Calculated properties

formula	space group	system	method	remark	result
Au3Ag2	P4/m	(1 1 0) face, film thickness 9.0 Å	EAM (force field)	-	E_surf 1.13 J m⁻²
CaRhBi	Pnma	(1 0 0) face, film thickness 3.6 Å	hybrid DFT (HSE06)	-	calculated direct band gap 0.648 eV
Ta4Co5	I4/mmm	(1 0 0) face, film thickness 16.0 Å	DFT-PBEsol	-	WF 4.12 eV
Ir7Al	Fm-3m	Sn dopant on an Al site (Sn_Al), 1-in-4 replacement	DFT (LDA)	doubtful: it includes the strain energy of another functional's geometry	substitution energy E_sub 2.14 eV